Simulation summary

## interstitial Si near the interface of HfO2/SiO2 on Si(001), 2.5 Å into the amorphous HfO2 from interface 2, the first interface of SiO2 with HfO2, bonded to 1 Hf + 3 O at charge +2, bonded to 1 Hf + 3 O at charge 0
hybrid DFT (HSE06) results
remark: one site in one model; one charge is only metastable; the glass itself may hold the carrier; includes a wider rearrangement of the stack; not converged with the cell's size; this method missed its lab check
transition level above valence band of Si (+2/0): 1.32 eV
transition level below conduction band of Si (+2/0): -0.19 eV
transition level above valence band of amorphous SiO2 (+2/0): 4.82 eV
transition level below conduction band of amorphous SiO2 (+2/0): 2.65 eV
transition level above valence band of amorphous HfO2 (+2/0): 4.51 eV
transition level below conduction band of amorphous HfO2 (+2/0): 1.04 eV

## vacant Si site near the boundary between Si3N4 and a Si(001) substrate, 5.4 Å into the Si from interface 1, at a site bonded to 4 Si
hybrid DFT (HSE06) results
remark: one site in one model; this method missed its lab check
transition level above valence band of Si (0/-1): 0.96 eV
transition level below conduction band of Si (0/-1): 0.17 eV
transition level above valence band of amorphous Si3N4 (0/-1): 2.50 eV
transition level below conduction band of amorphous Si3N4 (0/-1): 1.94 eV
transition level above valence band of Si (-1/-2): 1.12 eV
transition level below conduction band of Si (-1/-2): 0.01 eV

## Si vacancy near the SiO2/Si(001) interface (model 3), 4.9 Å into the Si from interface 1, at a site bonded to 4 Si
TASK results
remark: one site in one model; one charge is only metastable; the same calculation in HSE06 missed its lab check
transition level above valence band of Si (+2/+1): -0.42 eV

## an O vacancy near the interface of Hf0.5Zr0.5O2/SiO2 on Si(001), 4.6 Å into the amorphous Hf0.5Zr0.5O2 from interface 2, the first interface of SiO2 with Hf0.5Zr0.5O2, at a site bonded to 2 Hf + 1 Zr
TASK results
remark: one site in one model; the glass itself may hold the carrier; a nearby site is lower; a lower state of another sort isn't counted; not converged with the cell's size; a lower structure may be missing; the same calculation in HSE06 missed its lab check
transition level above valence band of Si (+2/0): 0.94 eV

## Hf on Si's site near the interface of HfO2 on Si(001), 2.7 Å into the Si from interface 2, the lower (001) face of Si against HfO2, at a site bonded to 4 Si
hybrid DFT (HSE06) results
remark: one site in one model; one charge is only metastable; not converged with the cell's size
transition level above valence band of Si (+1/0): -0.07 eV
transition level below conduction band of Si (+1/0): 1.19 eV
transition level above valence band of amorphous HfO2 (+1/0): 2.77 eV
transition level below conduction band of amorphous HfO2 (+1/0): 2.78 eV
transition level above valence band of Si (0/-1): 1.34 eV
transition level below conduction band of Si (0/-1): -0.22 eV